1. TlPbTa3O7(TeO3)F2 in No. 19, temperature: 300: DFT (PBEsol) phonon contribution to the thermal conductivity along c at room temperature (Peierls–Boltzmann equation, GGA-PBEsol) 0.69 W/(m K)
2. Tl2Ba2Mg11Sb2F34 in No. 2, temperature: 300: DFT (PBEsol) phonon contribution to the thermal conductivity along c at room temperature (Peierls–Boltzmann equation, GGA-PBEsol) 1.17 W/(m K)
3. Ca7Pb6La2Ge6Si3O34 in No. 174, temperature: 300: DFT (PBEsol) phonon contribution to the thermal conductivity along c at room temperature (Peierls–Boltzmann equation, GGA-PBEsol) 1.05 W/(m K)
4. ceria (ceric oxide), temperature: 300: DFT (PBEsol) phonon contribution to the thermal conductivity along c at room temperature (Peierls–Boltzmann equation, GGA-PBEsol) 15.24 W/(m K); vs lab value: thermal conductivity = 11.7 W/(m K) (320 K)